First-principles data

[PBEsol on HSE06 geometries] HfO2/SiO2 gate stack on Si0.75Ge0.25(001) biaxially strained to Si, C on Si's site with added H (charge -1; 3.0 Å into the Si0.75Ge0.25 from the Si0.75Ge0.25/SiO2 interface at the channel's upper face; nearest its centre are C at 0.6 Å, H at 0.6 Å and Si at 2.1 Å) in a stack (remark: atoms' shifts narrowly missed their lab check; one small model of the interface; the alloy is an ordered stand-in): initial-state Si 2p binding-energy shift caused by the defect (one atom 4.2 Å from the defect's centre) = -0.43 eV, initial-state Ge 2p binding-energy shift caused by the defect (one atom 4.4 Å from the defect's centre) = -0.35 eV